DFT results

According to r2SCAN+U, Li2CdCrCl6 (P1) has an energy above hull of 29 meV/atom and a density of 3.07 g/cm³.
At the r2SCAN+rVV10 level, SeOF (P1) shows an electron effective mass of 1.60 electron masses.
At the r2SCAN+rVV10 level, the Sr-Sn-Bi compound SrSn6Bi2 (C2/m) shows a reflectance (450 nm) of 68 %, a reflectance (550 nm) of 67 %, a reflectance (633 nm) of 69 % and a reflectance (650 nm) of 69 %.
According to r²SCAN, the barium rhodium germanide Ba2Rh3Ge (R-3m) has a volume of 20.4 Å³ per atom.
According to r²SCAN, the lithium platinum oxide Li5PtO5 (C2/m) has a nearest neighbours (Li–O) of 1.93 Å and a nearest neighbours (Pt–O) of 1.93 Å.
According to r2SCAN+rVV10, the cesium barium bromide Cs5BaBr6 (C2/m) has a formation energy of -1.96 eV per atom.
At the r²SCAN level, the lanthanum magnesium zinc germanide LaMgZn2Ge2 (P-3m1) shows a unscreened plasma energy of free electrons of 5.21 eV, a least unscreened plasma energy over polarisations of 3.36 eV, a lowest plasmon of 13.87 eV, a sunlight absorbed by an opaque piece of 42 %, a daylight through a 10 nm film of 23 % and a width of hyperbolic range of 0.00 eV.
At the r²SCAN level, the Hf-Ta-Rh compound Hf3TaRh2 (P4/mmm) shows a states at Fermi level with spin-orbit coupling of 0.58 per eV per atom and a cohesive energy with spin-orbit coupling of 6.63 eV/atom.
At the r²SCAN level, Na2SnGeO5 (P4/nmm) shows a formation energy of -1.88 eV per atom.
At the r2SCAN+rVV10 level, C11H7ClN4O (P-1) shows an electron effective mass of 6.40 electron masses.
At the r²SCAN level, the 119Sn nuclear gamma resonance (NGR) spectrum of Ca-Ag-Sn compound Ca3Ag2Sn4 (C2/m) shows a mean isomer shift against CaSnO3 or SnO2 of 2.03 mm/s.
At the r²SCAN level, YPdP (P63/mmc) shows an elastic constant (C11) of 226 GPa, an elastic constant (C12) of 118 GPa, an elastic constant (C13) of 76.9 GPa, an elastic constant (C33) of 149 GPa and an elastic constant (C44) of 44.1 GPa.